Computed values

r2SCAN+rVV10 run on tetragonal PtCuAl4 (P4/mmm), neutral Pt interstitial (Pt_i), 24-atom supercell, referenced to the pure elements (remark: doubtful: it includes the strain energy of another functional's geometry) finished: defect formation energy = -2.44 eV
MACE-MPA-0+D3(BJ) (machine-learned potential) run on orthorhombic Sn2GeSiO8 (Cmmm), neutral Sn vacancy (V_Sn), 24-atom supercell, referenced to the pure elements finished: defect formation energy = 9.77 eV
PET-OMat-S (machine-learned potential) run on hexagonal Ru5Pt (P-6m2), neutral Ru vacancy (V_Ru) (site 2 of 3), biaxially strained by +1.5% in the (0001) plane, supercell of 24 atoms, ruthenium-rich finished: defect formation energy = 3.02 eV
PBE+D3(BJ) run on monoclinic In2Ga2AlP5 (Cm), neutral Li interstitial defect (Li_i), 30-atom supercell, referenced to the pure elements (remark: doubtful: it includes the strain energy of another functional's geometry) finished: defect formation energy = 0.21 eV
PET-OMAD-S (machine-learned potential) run on trigonal TaMoSSe3 (P3m1), neutral Se on the S site (Se_S), 24-atom supercell, referenced to the pure elements (remark: doubtful: it includes the strain energy of another functional's geometry) finished: defect formation energy = 0.27 eV
SevenNet-0 (machine-learned potential) run on rhombohedral B2CS (R3m), neutral H interstitial defect (H_i), 28-atom supercell, referenced to the pure elements finished: defect formation energy = -0.08 eV
DFT (LDA) run on rhombohedral Ga3PO7 (R3m), neutral O vacancy (V_O) (3-fold site), 33-atom supercell, referenced to the pure elements (remark: doubtful: it includes the strain energy of another functional's geometry) finished: defect formation energy = 5.17 eV
PBE+D3(BJ) run on trigonal InGa3TeSe3 (P3m1), neutral Ga vacancy (V_Ga) (site 3 of 3), biaxially strained by +2% in the (0001) plane (ordered-cell indices), supercell of 32 atoms, chemical potentials of the pure elements finished: defect formation energy = 2.63 eV
DFT (LDA) run on LaYO3 (P21/m), neutral La vacancy, 30-atom cell, from the pure elements finished: defect formation energy = 12.89 eV
DFT-PBE run on BiSb3Te6 (Cm), neutral Te vacancy (site 2 of 6), 30-atom cell, from the pure elements finished: defect formation energy = 1.20 eV
PET-OMAD-S (machine-learned potential) run on Pd3Cu (I4/mmm), neutral Cu vacancy, 32-atom cell, Cu-rich finished: defect formation energy = 1.56 eV
DFT-PBEsol run on 4H-germanium, neutral H interstitial defect (H_i), 72-atom supercell, referenced to the pure elements (remark: doubtful) finished: defect formation energy = 1.14 eV
DFT-PBE run on In3GaN4 (P3m1), neutral In vacancy (site 2 of 3), 32-atom cell, from the pure elements finished: defect formation energy = 5.94 eV
PET-MAD-S 1.6 (machine-learned potential) run on WGe2 (I4/mmm), neutral Ge vacancy, 48-atom cell, W-rich finished: defect formation energy = 0.89 eV
DFT-r2SCAN run on TiTaRu2 (Fm-3m), neutral Ta vacancy, 32-atom cell, from the pure elements (remark: doubtful: it includes the strain energy of another functional's geometry) finished: defect formation energy = 1.22 eV
DFT-r2SCAN run on orthorhombic CrSBr (chromium sulfur bromide) (Pmmn), neutral Cr vacancy (V_Cr), 36-atom supercell, referenced to the pure elements (remark: doubtful: it includes the strain energy of another functional's geometry) finished: defect formation energy = 5.01 eV
PBE+D3 run on trigonal InGa7Se7S (P3m1), neutral Se vacancy (V_Se) (site 1 of 7), 48-atom supercell, referenced to the pure elements (remark: doubtful: it includes the strain energy of another functional's geometry) finished: defect formation energy = 2.82 eV
DFT-r2SCAN run on orthorhombic CoNiSi4 (Fddd), neutral Ni vacancy (V_Ni), 24-atom supercell, referenced to the pure elements (remark: doubtful: it includes the strain energy of another functional's geometry) finished: defect formation energy = 2.95 eV
SevenNet-0 (machine-learned potential) run on MgIr2O4 (Fd-3m), neutral Mg-on-Ir antisite, 28-atom cell, from the pure elements finished: defect formation energy = -6.30 eV
DFT-PBEsol run on hexagonal In2GaAlO6 (P-6m2), neutral O vacancy (V_O) (next to 1 Ga and 3 In), 30-atom supercell, referenced to the pure elements (remark: doubtful: it includes the strain energy of another functional's geometry) finished: defect formation energy = 4.36 eV
r2SCAN+D3(BJ) run on trigonal ZrSeTe (P3m1), neutral Se vacancy (V_Se), 27-atom supercell, referenced to the pure elements finished: defect formation energy = 3.76 eV
r2SCAN+SOC run on orthorhombic Lu2AlGaB8 (Amm2), neutral B vacancy (V_B) (site 1 of 5), 24-atom supercell, referenced to the pure elements (remark: doubtful: it includes the strain energy of another functional's geometry) finished: defect formation energy = 2.43 eV
DFT-PBEsol run on rhombohedral ScAl (R-3m), neutral H interstitial defect (H_i), biaxially strained by +4.5% in the (111) plane, supercell of 32 atoms, scandium-rich finished: defect formation energy = -0.10 eV
PET-MAD-S 1.6 (machine-learned potential) run on orthorhombic GaAlPN (Pmm2), neutral Ga on the P site (Ga_P), 32-atom supercell, referenced to the pure elements finished: defect formation energy = 1.93 eV
PBE+D4 run on RbLaS2 (R-3m), neutral S vacancy, under -2% of biaxial strain in the (0001) plane, 28-atom cell, from the pure elements (remark: doubtful: it includes the strain energy of another functional's geometry) finished: defect formation energy = 5.04 eV
DFT (LDA) run on trigonal Ga3AlP3As (P3m1), neutral Ga vacancy (V_Ga) (next to 3 As and 1 P), 32-atom supercell, referenced to the pure elements (remark: doubtful: it includes the strain energy of another functional's geometry) finished: defect formation energy = 3.45 eV
DFT-PBE run on HfTi3N4 (R-3m), neutral Ti vacancy (site 2 of 2), 32-atom cell, from the pure elements finished: defect formation energy = 2.97 eV
MACE-MPA-0 (machine-learned potential) run on orthorhombic Na2SeO4 (disodium selenate) (Fddd), neutral Se vacancy (V_Se), 28-atom supercell, referenced to the pure elements finished: defect formation energy = 11.08 eV
DFT-PBEsol run on monoclinic HfZrSe2Te2 (P2/m), neutral Zr vacancy (V_Zr), 24-atom supercell, referenced to the pure elements finished: defect formation energy = 5.21 eV
PBE+D4 run on cubic MgZnAl4O8 (F-43m), neutral O vacancy (V_O) (next to 3 Al and 1 Mg), 28-atom supercell, referenced to the pure elements (remark: doubtful: it includes the strain energy of another functional's geometry) finished: defect formation energy = 6.76 eV
MACE-MPA-0 (machine-learned potential) run on MgZn5O6 (P31m), neutral Zn vacancy (site 1 of 2), 36-atom cell, from the pure elements finished: defect formation energy = 4.17 eV
MACE-MPA-0 (machine-learned potential) run on trigonal B6PN5 (P31m), neutral O interstitial defect (O_i), 36-atom supercell, referenced to the pure elements finished: defect formation energy = 1.75 eV